## (0 0 1)-oriented In2AuPd8 surface [Immm, no. 71], d_slab = 12.0 Å
MGGAC results
work function: 4.79 eV

## PdCoGe [P-62m], neutral Ge vacancy (next to 3 Co, 2 Ge and 6 Pd), 27-atom cell
r2SCAN results
remark: not the ground state
mean outward NN displacement Δr around the defect: -0.074 Å
maximum atomic displacement in the host lattice: 0.151 Å